* Si2N2O/Si(001) interface, Si dangling bond (backed by three Si, a centre of the Pb family) with added OH near the interface, 0.9 Å into the Si from interface 1: HISS (remark: one site in one model; the site was built around H, so may be tight; a lower structure may be missing; its depth differs with its charge; not checked against measurements) binding energy (positive if bound) relative to a free OH radical (charge 0 before and after) 4.24 eV, binding energy (positive if bound) relative to a free OH radical (Fermi level at the VBM of Si) 4.05 eV, binding energy (positive if bound) relative to a free OH radical (Fermi level at mid-gap of Si) 4.24 eV, binding energy (positive if bound) relative to a free OH radical (Fermi level at the CBM of Si) 4.23 eV
* three-N-backbonded Si dangling bond plus OH near the interface between Si3N4 and the polar faces of Al0.25Ga0.75N, 1.0 Å into the amorphous Si3N4 from interface 2, the N face, (000-1), of Al0.25Ga0.75N against Si3N4: HSE06 (remark: one site in one model; the site was built around H, so may be tight; a lower structure may be missing; not checked against measurements) binding energy (positive if bound) relative to a free OH radical (charge 0 before and after) 5.54 eV, binding energy (positive if bound) relative to a free OH radical (Fermi level at the VBM of Al0.25Ga0.75N) 2.31 eV, binding energy (positive if bound) relative to a free OH radical (Fermi level at mid-gap of Al0.25Ga0.75N) 4.17 eV, binding energy (positive if bound) relative to a free OH radical (Fermi level at the CBM of Al0.25Ga0.75N) 5.26 eV
* Ga dangling bond (backed by three N) with added OH near the interface of HfO2 on GaN(0001), 0.7 Å into the GaN from interface 1, the Ga face, (0001), of GaN against HfO2: r2SCAN (remark: one site in one model; the site was built around H, so may be tight; a lower structure may be missing; the passivant also bonds to other atoms; its depth differs with its charge; not checked against measurements) binding energy (positive if bound) relative to a free OH radical (charge 0 before and after) 4.93 eV, binding energy (positive if bound) relative to a free OH radical (Fermi level at the VBM of GaN) 2.75 eV, binding energy (positive if bound) relative to a free OH radical (Fermi level at mid-gap of GaN) 3.93 eV, binding energy (positive if bound) relative to a free OH radical (Fermi level at the CBM of GaN) 4.93 eV